First-principles data

grain boundary diffusion of Si along the Σ3(111)[1-10] symmetric tilt boundary of fcc Rh by PBEsol (remark: the same calculation in r2SCAN missed its lab check) -> segregation energy relative to the most stable site in bulk Rh (negative = favourable) -0.07 eV